{"formula": "Ag5Zr3", "case": "(110) film, ≈7 Å thick, Ag → Au substitution at the outermost Ag sites", "xc": "r²SCAN", "density of states within about 0.2 eV of the Fermi energy [states/eV per atom]": 0.627}
{"formula": "SeSi2TeZr2", "sg": "P4mm, No. 99", "xc": "HSE06", "stiffness matrix element C33 [GPa]": 39.33, "stiffness matrix element C44 [GPa]": 55.96, "isotropic Poisson ratio (VRH)": 0.154}